Computed values

| crystal | system | functional | remark | result |
|---|---|---|---|---|
| gaseous [MgBr2]2 | name: magnesium dibromide dimer | B2GP-PLYP-D3(BJ)//ωB97X-D3(BJ) | - | IE_v 10.31 eV |
| amorphous indium gallium oxide with an atomic In:Ga ratio of 3:1 | O atom (bonded to 3 In; 3.38 Å from the defect) at an O vacancy (charge +2; the missing O was bonded to 4 In; nearest metals In at 2.4 Å, In at 2.5 Å, In at 2.6 Å, In at 3.1 Å and In at 3.2 Å) | HSE06 on r2SCAN geometries | such values missed their lab check; a learned potential made the glass; includes a lasting rearrangement of the glass | ¹⁷O NMR quadrupolar coupling parameter C_Q 5.42 MHz |
| gas-phase reaction Co(CF3)(CO)4 → Co(CO)4 + CF3 | - | ωB97M(2)//PBE0-D3(BJ) | far from the other functionals | enthalpy of bond dissociation at 298 K 256.3 kJ mol⁻¹ |
| AlF adsorbed on Mo(111) | - | rev-vdW-DF2 | this method missed its lab check on binding energies | adsorption Gibbs free energy ΔG_ads(T, p) at T = 200 °C and p = 10 Pa, harmonic approximation -1.88 eV; adsorption Gibbs free energy ΔG_ads(T, p) at T = 300 °C and p = 10 Pa, harmonic approximation -1.64 eV; adsorption Gibbs free energy ΔG_ads(T, p) at T = 400 °C and p = 10 Pa, harmonic approximation -1.40 eV |